Calculated properties

r²SCAN+rVV10 gives the band of the bend of CH bonded to two C and Ru (the 7th highest in wavenumber of 8 such; one mode per cell) at the reacting site after the step Ru(chd)(CO)3 → Ru(chd)(CO)2* + CO (chd = 1,3-cyclohexadiene) on Q³ α-cristobalite SiO2(101) surface (4.9 SiOH nm⁻²) (supercell cross-section 1.6 nm²) (remark: not checked against measurements; the product may have lower forms) an infrared intensity (per cell, field normal to the surface) of 19 km/mol.
PBEsol predicts that the band of the symmetric Mo-F stretch of F bonded to Mo (one mode per cell) at the reacting site after the step MoF6 → MoF5* + F* on (-111)-oriented monoclinic HfO2 with a bare surface (supercell cross-section 1.3 nm²) (remark: not checked against measurements; other bonds also changed, which the equation doesn't show; the product may have lower forms) has an infrared intensity (per cell, field normal to the surface) of 67 km/mol.
PBEsol predicts that the band of the scissor of SiH2 bonded to Si (mixed with the scissor of SiH2 bonded to Ge and Si; one mode per cell) at the reacting site after the step Si2H6(g) → Si2H5* + H* (at the two atoms of one dimer (bare Si and bare Ge)) on pristine Si(001)(2×1) (supercell cross-section 2.4 nm²) (remark: not checked against measurements; the product may have lower forms) has an infrared intensity (per cell, field normal to the surface) of 0.9 km/mol.
PBEsol predicts that the band of the rock of NH2 bonded to Si (the highest in wavenumber of 3 such; one mode per cell) at the reacting site after the step N-H* + Hf(NEtMe)4 → N-Hf(NEtMe)3* + HNEtMe on β-Si3N4(0001) with surface densities of 6.0 nm⁻² for NH2 and 6.0 nm⁻² for NH (supercell cross-section 1.5 nm²) (remark: not checked against measurements; the product may have lower forms; rough, from few k-points) has an infrared intensity (per cell, summed over both in-plane directions) of 160 km/mol.